Simulation summary

C15 CaAl2 (space group Fd-3m) was studied in PBE, where its density of states within about 0.4 eV of the Fermi energy equals 0.505 states/eV per atom.

Within r²SCAN, a neutral Ti-on-Pt antisite (next to 11 Pt and 1 Ti) in TiPt8 (space group I4/mmm) (27-atom cell) is found to have a density of states within about 0.4 eV of the Fermi energy of 0.715 states/eV per atom.

Within r²SCAN, Hf3CN2 (space group P2_1/m) is found to have a density of states within about 0.4 eV of the Fermi energy of 0.242 states/eV per atom.

A neutral Sn-on-Ge antisite defect (next to 3 Ge and 1 Sn) in ordered Sn0.25Ge0.75 (space group R3m) (28 atoms/cell) was studied in PBEsol, where its density of states within about 0.4 eV of the Fermi energy equals 0.077 states/eV per atom.

Within LDA, ordered Nb3Al0.5Ga0.5 (space group Pm-3) is found to have a density of states within about 0.4 eV of the Fermi energy of 1.265 states/eV per atom.

Fe3MnLa4Si4 (space group I-42m) was studied in PBE, where its density of states within about 0.4 eV of the Fermi energy equals 0.902 states/eV per atom, its spin polarization around the Fermi energy equals -23.55 % and its maximum atom-resolved spin moment equals 1.633 μ_B.

Within r2SCAN+rVV10, WZrSeTe3 (space group P3m1) is found to have a density of states within about 0.4 eV of the Fermi energy of 0.366 states/eV per atom.

Within PBE, GaMo2C MAX phase (space group P6_3/mmc) (-0.75% biaxial strain in the (0001) plane, indexed on the ordered cell) is found to have a density of states within about 0.4 eV of the Fermi energy of 0.571 states/eV per atom.

A neutral Ti vacancy (next to 6 N) in Ti6CN5 (space group P-1) (24-atom cell) was studied in r²SCAN, where its density of states within about 0.4 eV of the Fermi energy equals 0.303 states/eV per atom.

Within PW91, an O-for-N substitution (next to 3 Nb, 2 Ta and 1 Zr) in Nb3Ta2ZrN6 (space group Amm2) (16.7% O doping) is found to have a density of states within about 0.4 eV of the Fermi energy of 0.234 states/eV per atom.

Within LDA, Ag10NiPdSn4 (space group Fmm2) is found to have a density of states within about 0.4 eV of the Fermi energy of 0.341 states/eV per atom.

Within vdW-DF-C09, Ag3Zn (space group P6_3/mmc) is found to have a density of states within about 0.4 eV of the Fermi energy of 0.265 states/eV per atom.